Computed values

Formula & Symmetry & Case & Functional & Remark & Result \\
\hline
fcc Fe & - & substitutional Ag atom, 1 in 27 & r2SCAN & - & a-axis lattice constant 3.672 Å; average bond length at the dopant site (12 nearest neighbors) 2.620 Å; change in average atomic volume 1.514 % \\
CaCO3 & P-1 & (001) surface, 12.5 Å film & HSE06 & - & average nearest-neighbour interatomic distance 1.487 Å; slab thickness d between the centres of the outermost atoms 10.58 Å; minimum interatomic distance 1.270 Å \\
Zr₄GaGe₇ & C2 & substitutional Pb on the Ga site, 1 in 4 & MACE-MPA-0 (machine-learned potential) & - & substitution energy E_sub 1.24 eV \\
PdAg₃(101̄1) surface & P6₃/mmc & 10.1 Å film & optB86b-vdW & - & WF 4.69 eV \\
V₅GaAl₂(100) surface & I4/mmm & 9.1 Å film & PBEsol & - & WF 4.52 eV \\
VMo₄(0001) surface & R3̄m & 4.5 Å film & SevenNet-0 (machine-learned potential) & - & surface energy σ 3.26 J m-2 \\
VW(101) surface & P4/nmm & 8.2 Å film & r2SCAN & - & WF 4.24 eV \\
H6AlO4I & C2/c & Se substituting for I, 1 in 4 & DD-r2SCANH & - & theoretical energy separation between the highest filled and lowest empty states 3.973 eV; M_tot per cell 1 Bohr magnetons; largest on-site spin moment 0.531 Bohr magnetons \\
CoSn₂ & I4/mcm & substitutional As on the Co site, 1 in 8 & r2SCAN & - & a-axis lattice constant 6.370 Å; c-axis lattice parameter 5.578 Å; average bond length at the dopant site (10 nearest neighbors) 2.878 Å; change in average atomic volume 4.717 % \\
monoclinic LaTaO₄ & P2₁/c & substitutional Nb on the Ta site, 1 in 4 & PBEsol & - & substitution energy E_sub 0.68 eV \\
HfNb₁₇C₁₅ & Cm & - & HSE06 & - & density of states within about 0.4 eV of the Fermi energy 0.275 states/eV per atom \\
InAl2As2Sb & P3m1 & Zn substituting for In (next to 1 As and 3 Sb), 1 in 8 & PBEsol & doubtful: the moment doesn't fit the electron count, so bands are partly filled on this k-mesh & M_tot per cell 0.633 Bohr magnetons; largest on-site spin moment 0.049 Bohr magnetons \\
Ti3Ir2Ge3 & P-62m & (10-10) surface, 18.3 Å film & optB88-vdW & - & WF 4.88 eV \\
SrMg₃SnN₄ & Cm & - & PBEsol & - & theoretical Eg^dir 0.940 eV \\
NbW4Mo & Cmm2 & - & SevenNet-0 (machine-learned potential) & - & formation energy from the elements -0.07 eV/atom \\
Ca₂AgIn & - & thin film exposing the (100) face, about 10 Å thick ({110} on the underlying cubic axes) & vdW-DF2 & doubtful & density of states within about 0.2 eV of the Fermi energy 0.718 states/eV per atom \\
Ag2Te3 & Immm & (010) surface, 13.0 Å film & PET-OMAD-S (machine-learned potential) & - & surface energy σ 0.41 J m-2 \\
In₃GaP₃Sb(010) surface & Amm2 & 12.5 Å film & PET-OMat-S (machine-learned potential) & - & surface energy σ 0.61 J m-2 \\
YBiO₂I₂ & P4mm & 2D sheet, 3 layers & MACE-MPA-0+D3(BJ) (machine-learned potential) & - & cleavage energy Ecl 0.32 J m-2 \\
NbIrCo₄ & F4̄3m & neutral N interstitial defect, 24-atom cell & vdW-DF-cx & - & density of states within about 0.4 eV of the Fermi energy 1.374 states/eV per atom; degree of spin polarisation around EF -40.77 %; M_tot per cell 19.08 Bohr magnetons; largest on-site spin moment 1.337 Bohr magnetons \\
AuNiSb & F-43m & - & HSE06 & - & density of states within about 0.4 eV of the Fermi energy 0.416 states/eV per atom \\
Y₅Zr₃N₈ & R3̄m & substitutional Bi on the Zr site, 1 in 6 & LDA & - & density of states within about 0.4 eV of the Fermi energy 0.184 states/eV per atom \\
Pt2Ni12Si7 & P-6 & neutral Pt vacancy (site 2 of 2), 42-atom cell & HSE06 & - & density of states within about 0.4 eV of the Fermi energy 0.275 states/eV per atom \\
Ca9In4 & I4/m & (101) surface, 9.8 Å film & PBEsol & - & theoretical band gap 0.00 eV \\
4H-Ag(101̄1) surface & - & 6.6 Å film & r2SCAN & - & density of states within about 0.2 eV of the Fermi energy 0.314 states/eV per atom \\
ZrPtIn₅ & P4/mmm & neutral native In interstitial, 28-atom cell, from the pure elements & PET-OMat-S (machine-learned potential) & - & ΔEf 2.22 eV \\
MgPt₆Al & P4/mmm & neutral Pt vacancy (next to 4 Mg and 8 Pt), 32-atom cell, from the pure elements & r2SCAN+SOC & - & ΔEf 1.93 eV \\
Hf₃Zr₂TaN₆ & P3m1 & substitutional S on the N site (site 5 of 6), 1 in 24 & SevenNet-l3i5 (machine-learned potential) & - & substitution energy E_sub 1.67 eV \\
BeCdSn₂As₄ & I4̄ & - & HSE06 & - & atomic volume 25.1 Å³ per atom \\
InGa6P7 & Imm2 & neutral P vacancy (site 3 of 4), 28-atom cell, from the pure elements & SevenNet-l3i5 (machine-learned potential) & - & ΔEf 2.36 eV \\
ScHfZr₂N₄ & P2/m & neutral C interstitial defect, 32-atom cell, from the pure elements & PET-OMAD-S (machine-learned potential) & - & ΔEf 4.78 eV \\
AsSe2 & C2/m & sheet, 1 layer & HSE06+D3 & - & cleavage energy Ecl 0.24 J m-2 \\